First-principles data

The point defect V_{Rh} (q = 0) (5-fold site) in La2Rh3AlSi4 (P-4m2) (30-atom cell) was studied in TM, where its electronic DOS in a window of about ±0.4 eV centered on the Fermi energy equals 0.507 states/eV per atom. Within PBEsol+SOC, Zr substituting for Y in SrYIr4 (F-43m) (1 in 4) is found to have an electronic DOS in a window of about ±0.4 eV centered on the Fermi energy of 0.799 states/eV per atom. Within TM, the point defect Te_{S} in Hf2S (P63/mmc) (1 in 8) is found to have an electronic DOS in a window of about ±0.4 eV centered on the Fermi energy of 0.449 states/eV per atom. The point defect Zn_{Pd} (site 3 of 3) in Co4Pd3Ni3 (P3m1) (16.7% Zn) was studied in HSE06 hybrid DFT (remark: doubtful: the cell isn't fully relaxed), where its electronic DOS in a window of about ±0.4 eV centered on the Fermi energy equals 0.383 states/eV per atom, its electron spin polarization in an energy window around EF equals -35.97 %, its net spin magnetic moment per cell equals 23.17 μ_B and its largest on-site spin moment equals 2.317 μ_B.